[PET-OMat-S (machine-learned potential)] Hg₄ZnSe₂Te₃ in R3m: E_form = -0.22 eV per atom
[hybrid DFT (HSE06)] In₂Ga₄NP₄As in P1, +0.5% isotropic strain within the (100) plane: d_max from As to its first coordination shell = 2.642 Å, εzz (z normal to the (100) plane) = -0.379 %
[DFT (r2SCAN)] NiSbAs in P2₁/c: density = 7.597 g cm⁻³, average nearest-neighbour interatomic distance = 2.420 Å, a-axis lattice constant = 6.201 Å, unit cell dimension b = 6.052 Å, c-axis lattice parameter = 6.217 Å, lattice angle β of the conventional cell = 106.9 degrees
[DFT (PBEsol)] W₂Co₃Al in Cmmm, -3.6% isotropic strain within the (001) plane: average DOS within approximately ±0.2 eV of the Fermi level = 0.954 states/eV per atom, E_strain = 42.52 meV/atom, average in-plane stress (σxx + σyy)/2 (tensile > 0) = -13.60 GPa
[SevenNet-0 (machine-learned potential)] CsZnBiBr6 in P312: lowest optical phonon frequency at Γ (imaginary shown as negative) = 29.64 1/cm
[HISS] Y₃AuZn₂ in P4/mmm: lowest optical phonon frequency at Γ (imaginary shown as negative) = 66.26 1/cm
[DFT (PBEsol)] Ti₂Ge₂O₇ in C2/m: average DOS within approximately ±0.4 eV of the Fermi level = 0.417 states/eV per atom, spin polarisation of the electronic states near the Fermi level = 7.55 %, arithmetic mean of the Voigt and Reuss shear moduli = 51.78 GPa, polycrystalline Young's modulus (Hill) = 139.3 GPa, largest single-site spin moment (m_max) = 0.191 μB, Poisson's ratio (Hill) = 0.345
[DFT (PBEsol)] LaInCN2O2 in P3m1, on the lattice of LaYCN2O2: static relative permittivity = 22.0